## beta-Si3N4 (P63/m), Ag on Si's site, charge 0, spin 3/2, about Cs symmetry, nucleus: N with 2 Si at 1.71 Å and 1 Ag at 2.05 Å, 3.07 Å from the atom with the most spin
r2SCAN on HSE06 geometries results
remark: in a test radical the isotropic part was over 25% off the all-electron value
a_iso(¹⁴N): 18.1 MHz
nitrogen-14 anisotropic hyperfine parameter (A∥ − a)/2: 5.68 MHz

## wurtzite AlN (P63mc), Zr on Al's site next to interstitial H, charge +1, spin 1/2, about Cs symmetry, nucleus: N with 4 Al at 1.90 to 1.92 Å and 1 H at 2.04 Å, 2.04 Å from the atom with the most spin, mean of 2 alike
DD-PBE0 on HSE06 geometries results
remark: this charge is never the stable one
a_iso(¹⁴N): 13.3 MHz
nitrogen-14 anisotropic hyperfine parameter (A∥ − a)/2: 4.54 MHz
C_Q(¹⁴N): 0.39 MHz
net unpaired spin inside the atomic Voronoi polyhedron: 0.083 electrons

## wurtzite GaN (P63mc), K on Ga's site, charge -1, spin 1/2, about Cs symmetry, nucleus: N with 3 Ga at 1.94 to 1.96 Å and 1 K at 2.33 Å, with the most spin
DD-PBE0 on HSE06 geometries results
a_iso(¹⁴N): 28.8 MHz
nitrogen-14 anisotropic hyperfine parameter (A∥ − a)/2: 38.4 MHz
C_Q(¹⁴N): 3.72 MHz
net unpaired spin inside the atomic Voronoi polyhedron: 0.802 electrons

## BN (F-43m), Cu on B's site, charge +1, spin 3/2, about Td symmetry, nucleus: N with 4 B at 1.55 to 1.57 Å, 3.97 Å from the atom with the most spin, mean of 12 alike
HSE06 results
a_iso(¹⁴N): 1.67 MHz
nitrogen-14 anisotropic hyperfine parameter (A∥ − a)/2: 0.79 MHz
C_Q(¹⁴N): 0.23 MHz
η_Q: 0.33
net unpaired spin inside the atomic Voronoi polyhedron: 0.035 electrons
l = 0 projected spin population in the atom's PAW sphere: 0.002 electrons

## Si2N2O (Cmc21), Ni on Si's site, charge +1, spin 5/2, about C1 symmetry, nucleus: N with 2 Si at 1.75 Å and 1 Ni at 1.89 Å, 1.89 Å from the atom with the most spin, mean of 2 alike
DD-PBE0 on HSE06 geometries results
a_iso(¹⁴N): 12.6 MHz
nitrogen-14 anisotropic hyperfine parameter (A∥ − a)/2: 6.14 MHz
C_Q(¹⁴N): 3.71 MHz
net unpaired spin inside the atomic Voronoi polyhedron: 0.808 electrons

## baddeleyite-type HfO₂, Zr–N complex (Zr_Hf–N_O), charge 0, spin 1/2, on the O site with 3 Hf at a mean 2.08 Å, about C1 symmetry, nucleus: N with 2 Hf at 2.10 to 2.11 Å and 1 Zr at 2.19 Å, part of the defect and with the most spin
PBEsol on HSE06 geometries results
remark: this charge is never the stable one
a_iso(¹⁴N): 12.8 MHz
nitrogen-14 anisotropic hyperfine parameter (A∥ − a)/2: 32.1 MHz
C_Q(¹⁴N): 6.17 MHz
net unpaired spin inside the atomic Voronoi polyhedron: 0.753 electrons